First-principles data

monoclinic Sc3SbSe6 (C2/m); HSE06 with spin-orbit coupling; calculated Eg: 1.98 eV